First-principles data

DFT (r2SCAN) run on Cu2Sb-type MnFeAs finished: volumetric mass density = 7.03 g cm⁻³, energy of cohesion = 3.88 eV atom⁻¹, DOS at the Fermi level = 0.339 per eV per atom
hybrid DFT (HSE06) run on orthorhombic MgP₂O₆ (C222) finished: formation enthalpy = -2.4 eV atom⁻¹
DFT (r2SCAN) run on orthorhombic ScVBO₄ (Pnma) finished: volumetric mass density = 4.06 g cm⁻³, E_hull (compound itself excluded from the hull) = 112 meV per atom, energy of cohesion = 6.65 eV atom⁻¹
r2SCAN+U run on Fe(OH)F2 (I41/amd) finished: highest magnetic moment on any atom = 4.07 Bohr magnetons, saturation magnetization = 0.00 T, min(E_non-FM) − EFM = -95 meV per magnetic atom
DFT (r2SCAN) run on tetragonal Co₂InSe₄ (P-42m) finished: net spin moment = 0.0 μ_B/atom
hybrid DFT (HSE06) run on Al3AsO6 (R-3) finished: calculated band gap = 5.5 eV
DFT (r2SCAN) run on hexagonal RbNaTe (P6₃/mmc) finished: volumetric mass density = 3.47 g cm⁻³, E_hull (compound itself excluded from the hull) = 47 meV per atom, energy of cohesion = 2.53 eV atom⁻¹
r2SCAN+U run on Cs2NiO3 (P-1) finished: net spin moment = 0.0 μ_B/atom
DFT (r2SCAN) run on tetragonal NaV₂H₆ (P4/mmm) finished: formation enthalpy = -0.1 eV atom⁻¹
hybrid DFT (HSE06) run on RbBiHf2O6 (Pmc21) finished: calculated minimum direct energy gap = 5.46 eV
DFT (r2SCAN) run on hexagonal CoNiGe (P6₃/mmc) finished: formation enthalpy = -0.1 eV atom⁻¹
PBE against the same mixture run on tetragonal FeAl₃ (P4₂/mnm), compare: mixture finished: PBE energy relative to the mixture of competing phases = -24 meV per atom
DFT (r2SCAN) run on Ca2Mn3Fe (C2) finished: volume per atom = 21 Å³/atom
DFT (r2SCAN) run on monoclinic Cs₃PO₃S (P2₁/m) finished: formation enthalpy = -2.1 eV atom⁻¹
r2SCAN+rVV10 run on NaCdBr3 (R-3) finished: volumetric mass density = 4.38 g cm⁻³, E_hull (compound itself excluded from the hull) = 24 meV per atom, energy of cohesion = 2.71 eV atom⁻¹
hybrid DFT (HSE06) run on monoclinic Ra₂LaNbO₆ (C2/m) finished: net spin moment = 0.0 μ_B/atom
hybrid DFT (HSE06) run on Li4SrAs2 (R-3m) finished: formation enthalpy = -1.0 eV atom⁻¹
DFT (r2SCAN) run on tetragonal Nb₃B₂ (P4/mbm) finished: volumetric mass density = 7.86 g cm⁻³, E_hull (compound itself excluded from the hull) = -32 meV per atom, energy of cohesion = 7.05 eV atom⁻¹, DOS at the Fermi level = 0.27 per eV per atom [observed: density = 7.99 g/cm³ (D5a, tetragonal, calculated from lattice constants, X-ray)]
DFT (r2SCAN) run on Nb (Im-3m), (211) surface finished: specific surface energy = 2.5 J m-2 [observed: Nb (Im-3m): mean surface energy = 2.1 J/m² (high temperature, near melting point)]
DFT (r2SCAN) run on Na3GdCl6 (R-3) finished: calculated minimum direct energy gap = 4.37 eV
DFT (r2SCAN) run on orthorhombic HfVMo (Imma) finished: net spin moment = 0.0 μ_B/atom
DFT (r2SCAN) run on tetragonal ordered Cs₀.₇₅Na₀.₂₅Au (P4/mmm) finished: formation enthalpy = -0.3 eV atom⁻¹
r2SCANh run on AgPS3 (C2/m) finished: calculated minimum direct energy gap = 2.61 eV, volumetric mass density = 3.50 g cm⁻³, E_hull (compound itself excluded from the hull) = 4 meV per atom
r2SCAN with spin-orbit coupling run on cinnabar HgTe (P3₁21) finished: r2SCAN spin splitting at the valence band maximum = 52 meV, Rashba parameter at the VBM (r2SCAN) = 0.57 eV Å, proportion of spin along one axis at the top of the valence band (r2SCAN meta-GGA) = 40 %, r2SCAN spin splitting at the conduction band minimum = 3 meV, r2SCAN Rashba coefficient αR at the CBM = 0.26 eV Å